## Ta2MoSi2 (P4/mbm), Al substituting for Si, 1 in 12
r²SCAN-L results
remark: doubtful: it includes the strain energy of another functional's geometry
substitution energy E_sub: 0.55 eV

## CdHg3Se4 (Pmn21), Te substituting for Se (site 1 of 3), 1 in 16
vdW-DF2 results
remark: doubtful: it includes the strain energy of another functional's geometry
substitution energy E_sub: 0.18 eV

## rhombohedral Zr₂Hf₄C₅ (R3̄m, rhombohedral), Sc_Hf (site 1 of 2), 1 in 12
r²SCAN+SOC results
remark: doubtful: it includes the strain energy of another functional's geometry
substitution energy E_sub: -0.28 eV

## cubic AlWTi₂ (Fm3̄m, cubic), Nb_Ti, 1 in 16
SevenNet-0 (machine-learned potential) results
substitution energy E_sub: 0.20 eV

## alpha-triphosphorus pentanitride (C2/c, monoclinic), S_N (site 3 of 3), 1 in 30
PET-OMat-S (machine-learned potential) results
substitution energy E_sub: 2.88 eV

## Ge2Si (C2221), Al substituting for Ge (site 2 of 3), 1 in 32
PBEsol results
substitution energy E_sub: 0.58 eV

## monoclinic ordered Mg₀.₁₂₅Zn₀.₈₇₅O (C2/m, monoclinic), Cd_Zn (site 1 of 4), 1 in 21
LDA results
remark: doubtful: it includes the strain energy of another functional's geometry
substitution energy E_sub: 1.33 eV

## monoclinic InAg₂Se₂S (Cc, monoclinic), Ga_In, 1 in 6
SevenNet-l3i5 (machine-learned potential) results
substitution energy E_sub: -0.20 eV

## PtAg3 (Pm-3m), Sb substituting for Pt, 1 in 8
r²SCAN+D3(BJ) results
substitution energy E_sub: 0.05 eV

## monoclinic W₂As₃ (C2/m, monoclinic), Ir_W (8-fold site), 1 in 12
r2SCAN results
substitution energy E_sub: 0.09 eV

## hexagonal GaCuTi₄N₂ (P6̄m2, hexagonal), Co_Cu, 1 in 4
r2SCAN results
substitution energy E_sub: 0.29 eV

## rhombohedral AgNCO (R3̄, rhombohedral), In_Ag, 1 in 6
LDA results
remark: doubtful: it includes the strain energy of another functional's geometry
substitution energy E_sub: 0.13 eV

## LaYSbO2 (I4mm), C substituting for O, 1 in 10
PBEsol results
substitution energy E_sub: 8.87 eV

## rhombohedral TlSmS₂ (R3̄m, rhombohedral), Bi_Sm, 1 in 7
PET-OMat-S (machine-learned potential) results
substitution energy E_sub: 4.24 eV

## triclinic Cd₇Se₃Te₄ (P1, triclinic), Br_Te (site 2 of 4), 1 in 8
r2SCAN results
substitution energy E_sub: 0.44 eV

## YSc5InN7 (R3m), Ti substituting for Sc (site 2 of 5), 1 in 15
PBEsol results
remark: doubtful
substitution energy E_sub: 0.35 eV

## trigonal GaMg₂ (P31c, trigonal), Si_Ga (9-fold site), 1 in 18
vdW-DF-cx results
remark: doubtful: it includes the strain energy of another functional's geometry
substitution energy E_sub: 0.18 eV

## MAX-phase GaV₂C, Fe_Ga, 1 in 8
r2SCAN results
substitution energy E_sub: 1.02 eV

## tetragonal Ir₅Cr (P4/mmm, tetragonal), Ni_Ir (site 2 of 3), 1 in 45
HSE06 results
substitution energy E_sub: 0.15 eV

## tetragonal Al₂ZnW (I4/mmm, tetragonal), Ga_Al, 1 in 18
HSE06 results
remark: doubtful: it includes the strain energy of another functional's geometry
substitution energy E_sub: 0.31 eV

## hexagonal Nb₃S₄ (P6₃/m, hexagonal), B_S (6-fold site), 1 in 16
r²SCAN+D3(BJ)+SOC results
substitution energy E_sub: 2.61 eV

## Ta3Ru (Pm-3n), Pd substituting for Ru, 1 in 8
MACE-MPA-0 (machine-learned potential) results
substitution energy E_sub: 0.07 eV

## zincblende zinc sulfide (F4̄3m, cubic), Mg_Zn, 1 in 16
vdW-DF-C09 results
remark: doubtful: it includes the strain energy of another functional's geometry
substitution energy E_sub: -1.24 eV

## rhombohedral Rh₆LaSe₈ (R3̄, rhombohedral), P_Se (3-fold site), 1 in 16
r²SCAN-L results
remark: doubtful: it includes the strain energy of another functional's geometry
substitution energy E_sub: 0.10 eV